We ran DFT (PBEsol) on the cesium strontium manganese bromide Cs2SrMnBr6 [Fm-3m] and found that its bulk modulus K is 24 GPa.

When CuZr2As3 [P-4m2] is calculated with N12, the bulk modulus K is 126 GPa.

We ran MACE-MPA-0 (machine-learned potential) on the scandium tantalum carbide Sc2TaC2 [C2/c] and found that its bulk modulus K is 143 GPa.

We ran DFT (PBEsol) on Cu2K2SeTe [P-6m2] and found that its bulk modulus K is 36 GPa.

When ordered Sn0.5Ge0.5Se2 [P-42c] is calculated with DFT (r2SCAN), the bulk modulus K is 23 GPa.

We ran SevenNet-l3i5 (machine-learned potential) on the nickel zinc tin oxide NiZnSn2O6 [R3] and found that its bulk modulus K is 148 GPa.

When SrAuZn2Sn [I4mm] is calculated with hybrid DFT (HSE06), the bulk modulus K is 60 GPa.

We ran DFT (PBEsol) on the vanadium chromium boride VCr3B8 [P6/mmm] and found that its bulk modulus K is 273 GPa.